Calculated properties

Q: What does DFT (PBEsol) give for the band of the O-H stretch of OH bonded to Hf (one mode per cell) at the reacting site before the step O-H* + HfBr4 → O-HfBr3* + HBr on hydroxyl-terminated monoclinic HfO₂(1̄11) with 2.3 terminal and 2.3 bridged OH per nm² (simulation cell of 1.3 nm²) (remark: not checked against measurements)?
A: The IR band intensity per simulation cell (electric field along the surface normal) is 11 km/mol.

Task: estimate the r2SCAN meta-GGA result for the 90.0°[110] (1̄ 1 0)/(0 0 1̄) ATGB in fcc Cu (remark: not checked against measurements).
Answer: grain-boundary energy γ_GB 0.67 J m-2

Task: estimate the HSE06 hybrid DFT result for molybdenum incorporated on the silicon sublattice in zircon-type hafnium silicate (atoms exchanged with reservoirs of the pure elements) (remark: a hybrid suits this metal reservoir poorly; not checked against measurements).
Answer: formation energy in the -3 charge state with the Fermi level at the valence band maximum 23.76 eV and formation energy in the -4 charge state with the Fermi level at the valence band maximum 30.25 eV

Task: estimate the DFT (PBEsol) result for the band of the N-H stretch of hydrogen-bonded NH2 bonded to two Si (the lower in wavenumber of 2 such; one mode per cell) at the reacting site before the step N-MoCl4* + NH3 → N-MoCl3(NH2)* + HCl (earlier: MoCl5 binds at N-H and loses Cl as HCl; one surface proton had also moved) on β-phase Si₃N₄ (0001) surface with areal densities of 6.0 NH₂/nm² and 6.0 NH/nm² (simulation cell of 1.5 nm²).
Answer: average length of the stretching bonds 1.082 Å

Q: What does optB88-vdW//rev-vdW-DF2 give for an adlayer of NO on Si-terminated Mo5Si3(110) (1.01 nm² cell) (remark: not checked against measurements; the surface itself rearranges; at best metastable in rev-vdW-DF2)?
A: The E_ads per adsorbate at 11.9 nm⁻² (average, negative = bound) is -1.82 eV and the E_ads per adsorbate at 14.9 nm⁻² (average, negative = bound) is -1.52 eV.

Q: What does LAK with a full core hole on r²SCAN geometries give for an O atom (neighbours In at 2.09 Å (which has 5 O), In at 2.19 Å (6 O), In at 2.28 Å (6 O), In at 2.34 Å (5 O); 2.37 Å from the defect) at an O vacancy (charge +2; the missing O was bonded to 3 In and 1 Zn; nearest metals Zn at 2.1 Å, In at 2.2 Å, In at 2.5 Å, In at 2.7 Å and Zn at 3.4 Å) in a-In-Zn-O (cation ratio In:Zn = 1:1) (1 eV smearing, energy calibration from the experimental ZnO peak position) (remark: such values missed their lab check; a learned potential made the glass)?
A: The O K-edge absorption threshold (taken at a cross-section of 0.25 Mb) is 531.14 eV, the center of gravity of the O K-edge absorption from 528 to 548 eV is 538.15 eV, the location of the 1st of 4 maxima in the O K-edge absorption cross-section is 533.5 eV, the O K-edge absorption peak energy (2nd of 4 peaks) is 537.8 eV, the E_peak (O K-edge absorption, peak 3 of 4) is 539.2 eV and the energy position of peak 4 of 4 in the O K-edge X-ray absorption near-edge structure is 544.9 eV.

Task: estimate the optB88-vdW//rev-vdW-DF2 result for the surface reaction NH₃* + Cl* ⟶ NH₂* + HCl* on the Co/Si-terminated CoSi(100) slab (remark: not checked against measurements).
Answer: Δ_rE for separately adsorbed species 1.00 eV

Q: What does ωB97M-V//ωB97X-D3(BJ) give for the gas-phase ion-pair formation e⁻ + GeMe2(OMe) → GeMe(OMe)⁺ + CH3⁻ + e⁻ (remark: not checked against measurements)?
A: The thermochemical threshold E_th(0 K) is 9.68 eV.

Task: estimate the harmonic transition-state theory on r²SCAN+rVV10//rev-vdW-DF2 result for the reaction Ti(NH)I2* → Ti(NH)I* + I* on N/Ti-terminated TiN(100) (remark: the same calculation in rev-vdW-DF2 missed its lab check on barriers; no saddle was found on the path).
Answer: log10(k_f/s⁻¹) at 200 °C 5.6, log10(k_f/s⁻¹) at 300 °C 7.1, log10(k_f/s⁻¹) at 400 °C 8.1 and log10 of the backward rate constant in site⁻¹ s⁻¹ at 300 °C and unit coverages 12.7

Q: What does DFT-LDA give for a superlattice of alternating rutile TiO₂ and ZrO₂ layers in the (001) orientation (5 and 1 cation planes in turn, stress-free, space group Cmcm, the ideal rutile cell's axes a ≤ b) (remark: the same calculation in PBEsol on the r2SCAN+rVV10 structure missed its lab check; the rutile cell can't hold a distortion that may lower it)?
A: The electronic contribution to the permittivity along a is 6.84, the optical dielectric constant along the b axis is 6.84 and the optical-frequency dielectric constant for E ∥ c is 8.01.

Q: What does transition-state theory on rev-vdW-DF2//r²SCAN+rVV10 give for the reaction Hf(NMe2)4 → Hf(NMe2)3* + NMe2* (Hf(NMe2)4 = tetrakis(dimethylamido)hafnium) at a full inhibitor layer of butylphosphonic acid (bound by BuPO3H2 → PC4H10O3* + H*; 3.8 per nm²) on bare C54-TiSi2(001) (1.57 nm² cell, gas at 10 Pa) (remark: not checked against measurements; from a constrained structure, not a true saddle; other bonds change too; the slab has a lower form; the top may be a constrained point on the way into the layer; with estimated vibrations)?
A: The common logarithm of the net per-site reaction rate in s⁻¹ at 150 °C, competition from other reactions ignored is -26.4, the common logarithm of the net per-site reaction rate in s⁻¹ at 250 °C, competition from other reactions ignored is -22.8 and the common logarithm of the net per-site reaction rate in s⁻¹ at 350 °C, competition from other reactions ignored is -20.2.

Q: What does r²SCAN ΔSCF on r²SCAN+rVV10 geometries give for a surface O atom (bonded to Si, and to Si of the adsorbate; level with the adsorbate-free surface's top heavy atom) beside the adsorbed product of the step O-H* + SiMe3(NMe2) → O-SiMe3* + HNMe2 on Si(100)-(2×1), with one OH and one H on each dimer, and every OH on the same side of the row (coverage 0.85 per nm²) (remark: its lab check passed, but had no case like this; the product may have lower forms)?
A: The E_B(O 1s) (adsorbate-free surface E_vac = 0, calibrated to one experimental line) is 535.75 eV.